Simulation summary

| formula | symmetry | system | method | remark | result |
|---|---|---|---|---|---|
| α-cristobalite SiO2(101) with 4.9 single silanols per nm² | - | band of the torsion of OH bonded to Hf (the lower in wavenumber of 2 such; one mode per cell) at the reacting site after the step O-Hf(C5H5)(NMe2)(OH)* + H2O → O-Hf(C5H5)(OH)2* + HNMe2 (earlier: HfCp(NMe2)3 binds at O-H and loses NMe2 as HNMe2, then H2O replaces the grafted group's NMe2 with OH, releasing HNMe2), 1.6 nm² cell | r2SCAN+rVV10 | such values missed their lab check in r2SCAN+rVV10; the product may have lower forms; less sure, as it couples to atoms that were held | harmonic wavenumber 462 cm-1; harmonic wavenumber with D in place of H 350 cm-1 |
| β-Si3N4(0001) with 6.0 NH2 and 6.0 NH per nm² | - | band of the O-C stretch of CH3 bonded to O (2 modes per cell) at the reacting site after the step N-H* + SiPh(OMe)3 → N-SiPh(OMe)2* + MeOH, 1.5 nm² cell | rev-vdW-DF2 | such values missed their lab check in r2SCAN+rVV10; the product may have lower forms | harmonic wavenumber (intensity-weighted mean) 1059 cm-1 |
| gallium nitride | - | Ca_Ga–F_i complex, charge -1, C1 symmetry, local vibrational mode: the highest of 9, mostly of atoms other than the defect's F | r2SCAN meta-GGA | - | harmonic wavenumber 851 cm-1; harmonic wavenumber (¹⁵N in place of ¹⁴N at an N 2.36 Å from the defect's F) 827 cm-1 |
| otherwise H-covered Si(111) | - | band of the antisymmetric deformation of SiH3 bonded to Si (2 modes per cell) at the reacting site after the step Si2H6(g) → Si2H5* + H* (at two neighbouring top atoms (bare Si and bare Si)), 1.2 nm² cell | r2SCAN+rVV10 | the product may have lower forms | harmonic wavenumber (intensity-weighted mean) 943 cm-1; harmonic wavenumber with D in place of H 676 cm-1 |
| amine-functionalized monoclinic HfO2(001) (3.8 bridging NH2 per nm², 3.8 bridging OH per nm²) | - | band of the Mo-N stretch of NH bonded to two Hf and Mo (mixed with the skeletal bend at Hf bonded to N and five O; one mode per cell) at the reacting site after the step N-H* + MoO2Cl2 → N-MoO2Cl* + HCl, 1.1 nm² cell | r2SCAN+rVV10 | such values missed their lab check in r2SCAN+rVV10; the product may have lower forms | harmonic wavenumber 664 cm-1 |
| wurtzite AlN | P63mc | interstitial H next to interstitial N, charge +1, C1 symmetry, local vibrational mode: the 4th highest of 4, a bend or wag of H across its bond to N | r2SCAN meta-GGA | - | harmonic wavenumber 1074 cm-1; harmonic wavenumber (¹⁵N in place of ¹⁴N at the defect's N) 1072 cm-1 |
| a-InGaZnO4 surface at a coverage of 6.9 OH/nm² | - | band of the bend of OH bonded to Ga and In (the 3rd highest in wavenumber of 4 such; one mode per cell) at the reacting site before the step O-SiH2(NEt2)* + H2O → O-SiH2(OH)* + HNEt2 (earlier: SiH2(NEt2)2 binds at O-H and loses NEt2 as HNEt2), 1.2 nm² cell | rev-vdW-DF2 | such values missed their lab check in r2SCAN+rVV10; one small patch, and a learned potential made the glass | harmonic wavenumber 795 cm-1 |
| Ru(0001) (clean) | - | band of the in-plane vibration of H bonded to three Ru (the lower in wavenumber of 2 such; one mode per cell) at the reacting site after the step SiHMe3 → SiMe3* + H*, 1.0 nm² cell | r2SCAN+rVV10 | such values missed their lab check in r2SCAN+rVV10; the product may have lower forms | harmonic wavenumber 806 cm-1; harmonic wavenumber with D in place of H 570 cm-1 |
| rhombohedral lanthanum aluminate | - | N_O–Vac_O complex, charge +3, C1 symmetry, local vibrational mode: the only one found about its light atoms, mainly a stretch of Al-N | r2SCAN meta-GGA | its lab check passed, but had no case like this; may lie within the host's longitudinal optical band | harmonic wavenumber 800 cm-1; harmonic wavenumber (¹⁵N in place of ¹⁴N at the defect's N) 795 cm-1 |
| cubic indium oxide | - | O_i–O_i complex, charge -2, C1 symmetry, local vibrational mode: the 4th highest of 5, mostly of atoms other than the defect's O and O | r2SCAN meta-GGA | its lab check passed, but had no case like this | harmonic wavenumber 677 cm-1; harmonic wavenumber (¹⁸O in place of ¹⁶O at both of the defect's O) 676 cm-1 |
| zinc-blende boron nitride | - | Mg_B–H_i complex, charge -2, Cs symmetry, local vibrational mode: the 2nd highest of 3, a bend or wag of H across its bond to B | PBEsol at r2SCAN's lattice | - | harmonic wavenumber 2061 cm-1 |
| cubic Y2O3 | Ia-3 | interstitial O next to interstitial O, charge -2, C1 symmetry, local vibrational mode: the 2nd highest of 4 | PBEsol at r2SCAN's lattice | its lab check passed, but had no case like this; may lie within the host's longitudinal optical band | harmonic wavenumber 622 cm-1 |
| alpha-alumina | R-3c, #167 | C_Al–F_O complex, charge +3, C1 symmetry, local vibrational mode: the highest of 3 | HSE06 at r2SCAN's lattice | its lab check passed, but had no case like this | harmonic wavenumber 1446 cm-1 |
| diamond-cubic Ge | Fd-3m | In on Ge's site next to interstitial F, at the measured lattice, charge 0, C1 but nearly Cs symmetry, local vibrational mode: the highest of 2, mainly a stretch of Ge-F | RPBE | the cell may be too small | harmonic wavenumber (64-site cell, one k-point) 484 cm-1 |
| argutite (germanium dioxide) | - | As_Ge–N_O complex, charge 0, Cs symmetry, local vibrational mode: the only one | HSE06 at r2SCAN's lattice | its lab check passed, but had no case like this | harmonic wavenumber 980 cm-1 |
| clean Si0.5Ge0.5(001)-2×1 | - | band of the scissor of SiH2 bonded to two Si (mixed with the antisymmetric deformation of SiH3 bonded to Si; one mode per cell) at the reacting site after the step Si2H6(g) → Si2H5* + H* (at the two atoms of one dimer (bare Si and bare Si)), 2.5 nm² cell | rev-vdW-DF2 | the product may have lower forms | harmonic wavenumber 875 cm-1 |
| 2H-molybdenum disulfide | P6_3/mmc, #194 | C_S–Vac_S complex, 2H polytype, at the measured lattice, charge -1, Cs but nearly C3v symmetry, local vibrational mode: the 3rd highest of 3 | r2SCAN meta-GGA | - | harmonic wavenumber 532 cm-1; harmonic wavenumber (¹³C in place of ¹²C at the defect's C) 518 cm-1 |